Calculated properties

optB88-vdW gives trigonal TiMoP₂ (P3̄m1) a computed VBM–CBM gap of 0.00 eV.